Calculated properties

Ga3Al2P5 (R3m), on the lattice of Ga3Al2As5 by PBE+D4 -> electron effective mass 0.10 m0
AgBiCl4, atomically thin sheet by DFT-r2SCAN -> electron effective mass 0.55 m0
Al2PAs (P3m1, No. 156) by RPBE -> electron effective mass 0.35 m0
Li2HfWO6 (R3, No. 146), under uniaxial strain of -1.5% in the [0001] direction by PW91 (remark: doubtful) -> electron effective mass 1.23 m0
Sn2GeSiO8 (Imm2, No. 44), -1.2% (001) biaxial strain by DFT-PBE -> electron effective mass 0.22 m0
LaScTe3 (P3m1, No. 156) by PBE+D3(BJ) -> electron effective mass 1.73 m0
W4SSe7 (P3m1) by GLLB-SC (remark: doubtful) -> electron effective mass 0.49 m0
Ba2SnTiO6 (Amm2, No. 38), ε = +1.5% along [001], all other strain components zero by DFT-r2SCAN -> electron effective mass 0.47 m0